Q: What does PET-MAD-S 1.6+D3(BJ) (machine-learned potential) give for In<sub>6</sub>AlAs<sub>7</sub> in R3m, rhombohedral?
A: The Voigt–Reuss–Hill shear modulus is 25.84 GPa, the aggregate Young's modulus Y (VRH) is 67.76 GPa, the elastic stiffness constant C<sub>11</sub> is 100.1 GPa, the elastic stiffness constant C<sub>12</sub> is 43.06 GPa, the elastic stiffness constant C<sub>13</sub> is 35.20 GPa and the elastic stiffness constant C<sub>33</sub> is 111.1 GPa.